[r2SCAN+rVV10+SOC] Mg2Hg4Se5S (P1): cell volume per atom = 27.2 Å³/atom
[PBEsol] ScCo3B2 (P6/mmm), Ta substituting for Sc, 1 in 6: density of electronic states g(E) within roughly 0.4 eV on either side of the Fermi level = 0.570 states/eV per atom
[HSE06] (001) Ta6Cr5Mn surface (Immm), 13.0 Å thick (remark: doubtful: it includes the strain energy of another functional's geometry): specific surface energy = 3.23 J/m²
[PBEsol] Sr3Au4Cu2 (C2/m), neutral Va(Cu), vs. pure elements, 27 atoms/cell: ΔEf = 0.11 eV
[r2SCAN0] La2SnO5 (Pbam): computed maximum gap around the Fermi energy = 5.003 eV, computed gap between the highest occupied and lowest unoccupied levels = 5.003 eV
[r2SCAN] ZrTiPt2Si2 (R3m): unit-cell parameter a = 4.228 Å, c lattice constant = 20.84 Å
[LDA] AgZnPS3O (P1) (remark: doubtful: it includes the strain energy of another functional's geometry): enthalpy of mixing ΔH_mix from the I-4 end members AgZnPO4 and AgZnPS4 = 23.76 meV per atom
[HSE06] (001) Cr4AlTe8 surface (F-43m), 5.5 Å thick: largest on-site spin moment = 3.438 μ_B
[PBEsol] (100) Rb2AgCl7 surface (C2/m), 10.0 Å thick: valence band maximum below the vacuum level = 6.06 eV
[r2SCAN] La2TiIr3Si4 (P-4m2): unit-cell parameter a = 4.188 Å, c lattice constant = 10.37 Å
[AM05] SrZn3 (Pmmn), Mg(Zn) (site 1 of 2), doped with 16.7% magnesium: density of electronic states g(E) within roughly 0.4 eV on either side of the Fermi level = 0.531 states/eV per atom
[r2SCAN] Hf3Au5 (P4/mmm), (110) surface, 7.4 Å film: specific surface energy = 1.36 J/m²